Simulation summary

Crystal, System, Theory, Remark, Result
P substituting for Si at the coincidence interface of tetragonal MoSi2(110) with Ta-terminated WC-type TaN(0001), "one solute atom per 0.71 nm², matched at 4:9 surface cells, rotated by 0.1°, TaN strained by 2.8% and 2.5%", PBEsol, "the same calculation in r2SCAN missed its lab check; an idealized interface, with no sites tried inside the TaN; the conductor would break within itself first", "ΔW_sep per solute atom (Rice-Wang), solute on the MoSi2 fracture surface, negative for embrittlement 0.07 eV"
P at the coincidence interface of Ru(0001) with two sheets of graphene, "one solute atom per 0.82 nm², matched at 13:16 surface cells, rotated by 13.9°, graphene strained by -1% and -1%", rev-vdW-DF2, "the same calculation in r2SCAN missed its lab check; an idealized interface, with no sites tried inside the graphene", "Δ(2γ_int) per solute atom in the Rice-Wang model, solute on the Ru fracture surface (negative = embrittling) -0.66 eV"
S at the coincidence interface of Mo(110) with Ta-terminated WC-type TaN(0001), "one solute atom per 1.05 nm², matched at 15:14 surface cells, rotated by 0.4°, TaN strained by 1.4% and -0.7%", RPBE, "the same calculation in r2SCAN missed its lab check; an idealized interface, with no sites tried inside the TaN", "ΔW_sep per solute atom (Rice-Wang), solute on the TaN fracture surface, negative for embrittlement -4.50 eV"
"C-segregated Ru(0001)/wz-AlN(000-1) coincidence interface, N-terminated", "1 solute per 0.76 nm², 4:3 surface unit cell match, twist angle 30°, AlN strain 0.5% and 0.5%", r2SCAN, "this method missed its lab check; an idealized interface, with no sites tried inside the AlN; includes a transfer of charge that parted faces wouldn't have", "ΔW_sep per solute atom (Rice-Wang), solute on the AlN fracture surface, negative for embrittlement -1.84 eV; change in interfacial work of separation ΔW_sep per area, solute on the AlN side after fracture -0.39 J m⁻²"
P substituting for Mo at the coincidence interface of tetragonal MoSi2(110) with Ru(0001), "one solute atom per 1.24 nm², matched at 7:19 surface cells, rotated by 4.2°, Ru strained by 1.6% and 1.3%", PBEsol, "the same calculation in r2SCAN missed its lab check; an idealized interface, with no sites tried inside the Ru; the conductor would break within itself first", "ΔW_sep per solute atom (Rice-Wang), solute on the MoSi2 fracture surface, negative for embrittlement -1.12 eV"
interstitial B at the metastable form of the coincidence interface of RuAl(110) with O-terminated α-quartz SiO2(0001), "1 solute per 1.26 nm², 10:6 surface unit cell match, twist angle 0°, SiO2 strain 1.1% and -1%", RPBE, "the same calculation in r2SCAN missed its lab check; an idealized interface, with no sites tried inside the SiO2; the partner has distorted; the clean interface may be only metastable; it's nearly two separate defects in one place; may depend strongly on the coverage; the host has moments that may be an artifact; the interface was relaxed in a higher electronic state; the conductor would break within itself first; the fracture surfaces are metastable; the bare oxygen-rich face may have a lower form", "ΔW_sep per solute atom (Rice-Wang), solute on the RuAl fracture surface, negative for embrittlement -0.04 eV"
substitutional Ti (on Si sites) at the Σ9 (221)[1-10] symmetric tilt grain boundary of cubic fluorite CoSi2, one solute per 1.27 nm² of boundary area, r2SCAN, not checked against measurements, "Rice-Wang change in work of separation per solute atom, solute left in its as-cleaved position (negative if embrittling) 1.37 eV; Δ(2γ_int), solute left at its as-cleaved site 0.17 J m⁻²; segregation energy at the free surface without solute redistribution after cleavage, zero at a substitutional site in bulk CoSi2 (negative = segregates) 0.10 eV"
interstitial F at the metastable form of the coincidence interface of C54 TiSi2(001) with N-terminated wurtzite AlN(000-1), "one solute atom per 0.79 nm², matched at 4:9 surface cells, rotated by 0.1°, AlN strained by 2.5% and 1.9%, with a the shortest axis and c the longest", r2SCAN, "this method missed its lab check; an idealized interface, with no sites tried inside the AlN; the clean interface may be only metastable; a lower, rearranged form on a fracture surface isn't counted; the conductor would break within itself first; the fracture surfaces are metastable", "ΔW_sep per solute atom (Rice-Wang), solute on the TiSi2 fracture surface, negative for embrittlement -0.84 eV; change in interfacial work of separation ΔW_sep per area, solute on the TiSi2 side after fracture -0.17 J m⁻²"